- AlTe (C2/m), atomically thin sheet, layer count 1: r2SCAN+D3(BJ) electron affinity 3.04 eV
- ScBiSe₃ (P2₁/m), (0 1 0) surface plane, 3.9-Å-thick slab: HSEsol calculated smallest direct gap 2.543 eV